{"formula": "H-terminated Si₀.₅Ge₀.₅(100)-(2×1) (one H per dimer atom)", "case": "reacted acetylacetone (enol) (turned into C5H9O2 (with H from the slab, on Si)), 0.82 nm⁻² coverage", "xc": "r2SCAN on r2SCAN+rVV10 geometries", "remark": "one random arrangement of the alloy; other products may be lower", "vacuum level with the adsorbate relative to that of the adsorbate-free surface [eV]": 0.06}